First-principles data

- monoclinic zirconia in P21/c, N at an interstitial site (N(i)), charge 0, spin 1/2, about C1 symmetry, nucleus: Zr with 7 O at 2.10 to 2.32 Å and 1 N at 2.20 Å, 2.2 Å from the atom with the most spin: PBEsol on HSE06 geometries (remark: this charge is never the stable one; the isotropic part is numerically unsure by about 3 MHz; the isotropic part lacks core polarization) isotropic ⁹¹Zr hyperfine coupling a 4.75 MHz